Computed values

Within r²SCAN+rVV10, C9H12N6OS [P-1] is found to have a m*_DOS (electrons) of 3.0 m_0, an effective density of states at the conduction band edge at room temperature of 1.3e+20 per cm³, a ΔE to next CB of 0.20 eV, an effective hole mass of 5.6 m_0, a m*_DOS,h of 6.1 m_0 and an effective density of states for holes at room temperature of 3.8e+20 per cm³.

BaNi2Ir [R-3m] was studied in r²SCAN, where its logarithmic derivative of the magnetic moment with respect to volume equals 2.44 and its bulk modulus −V(∂P/∂V) equals 87.4 GPa.

EuGeBr4 [C2] was studied in r²SCAN+rVV10, where its volume equals 32.9 Å³ per atom.

C12H13BrO3 [P2_1] was studied in r²SCAN+rVV10, where its ⟨V_Bader⟩(C) equals 8.7 Å^3, its ⟨V_Bader⟩(H) equals 6.1 Å^3, its ⟨V_Bader⟩(O) equals 14.7 Å^3 and its ⟨V_Bader⟩(Br) equals 35.0 Å^3.

Within HSE, Rb3Ce(PO4)2 [P-3m1] is found to have a calculated minimum direct band gap of 4.57 eV.

Within r²SCAN, Sc4CuZnAl2 [R-3m] is found to have a reflectivity for light of wavelength 450 nm of 46 %, a reflectivity for light of wavelength 550 nm of 52 %, a reflectivity for light of wavelength 633 nm of 55 % and a reflectivity for light of wavelength 650 nm of 56 %.

Ba2OS [Pmn2_1] was studied in r²SCAN+rVV10, where its minimum Ba–O interatomic distance equals 2.56 angstrom and its minimum Ba–S interatomic distance equals 3.11 angstrom.

Within r²SCAN+rVV10 shifted to the HSE06 gap, Sr6SeS5 [C2/m] is found to have a photon energy at which the direct absorption coefficient reaches 1 μm⁻¹ of 3.83 eV, a calculated absorption onset energy minus bandgap of 0.48 eV, a photon energy at which the direct absorption coefficient reaches 10 μm⁻¹ of 4.03 eV, a linear absorption coefficient (direct transitions, 589 nm) of 0.00 per μm and a η_max of an ideal 0.5 μm thick solar cell (direct transitions only) of 0.2 %.

Within r²SCAN, CaLaPt4 [F-43m] is found to have an incompressibility of 152 GPa.

Within r²SCAN, PuRu3C [Pm-3m] is found to have a ρ of 13 g/cm³.

La2Au3Si3 [Pmmn] was studied in r²SCAN, where its ε″ (interband, 0.5 eV) equals 47, its ε″ (interband, 0.75 eV) equals 30, its ε″ (interband, 1 eV) equals 27, its ε″ (interband, 1.25 eV) equals 21, its ε″ (interband, 1.5 eV) equals 17 and its ε″ (interband, 2 eV) equals 18.

LaAu2Al2 [P4/nmm] was studied in r²SCAN, where its elastic shear modulus equals 42.1 GPa, its tensile modulus equals 111 GPa, its Poisson's ratio ν equals 0.32, its ρ equals 9.37 g/cm³, its bulk modulus −V(∂P/∂V) equals 103 GPa and its universal anisotropy equals 0.36.